Calculated properties

We ran PBEsol on BaCa2MgSnSiO8 (P3) (remark: doubtful: the cell and its end members may not have kept one structure) and found that its energy of mixing from BaCa2MgSi2O8 and BaCa2MgSn2O8 in the P-3 structure is 27.38 meV/atom.